Calculated properties

When FeAlRh2O6 (P-6m2) is calculated with r2SCAN+U, the energy above competing phases is 15 meV/atom.
We ran r2SCAN+rVV10 on Bi2Sb2TeSe5 (P-1) and found that its energy above competing phases is 33 meV/atom.
When Zn4SnO5 (Pca21) is calculated with r2SCAN+rVV10, the energy above competing phases is 15 meV/atom.
When Na3Ru3Mo5O24 (P1) is calculated with r2SCAN+U, the energy above competing phases is 76 meV/atom.
When NiAu2ZrO4 (Pm) is calculated with r2SCAN+U, the energy above competing phases is 74 meV/atom.
We ran r2SCAN+U on SrCuO2 (P6/mmm) and found that its energy above competing phases is 332 meV/atom.
When W2Be2C3 (P63/mmc) is calculated with r2SCAN, the energy above competing phases is 11 meV/atom and the states at Fermi level is 0.06 per eV per atom.
When Cu4FeGa3Rh2O11 (P3m1) is calculated with r2SCAN+U, the energy above competing phases is 36 meV/atom.
We ran r2SCAN+U on Fe2GaCrO6 (Cm) and found that its energy above competing phases is 29 meV/atom.
We ran r2SCAN on Sc4ZrN2 (C2/m) and found that its energy above competing phases is 20 meV/atom and its states at Fermi level is 0.53 per eV per atom.
We ran r2SCAN+U on MnFeF5 (C2/c) and found that its energy above competing phases is 30 meV/atom.
We ran r2SCAN on Ru2CuSn (P3) and found that its energy above competing phases is 85 meV/atom and its cohesive energy is 4.92 eV/atom.
When YGe3N3 (P1) is calculated with r2SCAN, the energy above competing phases is 108 meV/atom.
When MgAl3GeN5 (P21) is calculated with r2SCAN, the energy above competing phases is 11 meV/atom.
We ran r2SCAN on Mg7Sc5Ti6S24 (P-3m1) and found that its energy above competing phases is 37 meV/atom and its states at Fermi level is 0.08 per eV per atom.
When Mo3O5 (P21/c) is calculated with r2SCAN+U, the energy above competing phases is 42 meV/atom and the states at Fermi level is 0.04 per eV per atom.
We ran r2SCAN+rVV10 on Pt2SnVSe6 (Pm) and found that its energy above competing phases is 58 meV/atom, its cohesive energy is 4.25 eV/atom and its states at Fermi level is 0.26 per eV per atom.
When Cs6LiTl5Sn7 (Cm) is calculated with r2SCAN, the energy above competing phases is 22 meV/atom.
We ran r2SCAN on CoZn (P-6m2) and found that its energy above competing phases is 98 meV/atom and its states at Fermi level is 0.59 per eV per atom.
When Sr3Y2Sb4 (R3) is calculated with r2SCAN, the energy above competing phases is 77 meV/atom.
When K5Ba4Ru2Nb8O30 (P4/m) is calculated with r2SCAN, the energy above competing phases is 27 meV/atom and the states at Fermi level is 0.11 per eV per atom.
We ran r2SCAN on Pa2GeS (P4/mmm) and found that its energy above competing phases is 18 meV/atom and its states at Fermi level is 0.83 per eV per atom.
When Ti7Ru6Os3Sb4 (R3m) is calculated with r2SCAN, the energy above competing phases is 15 meV/atom.
We ran r2SCAN on MgBe2H6 (C2/c) and found that its energy above competing phases is 11 meV/atom.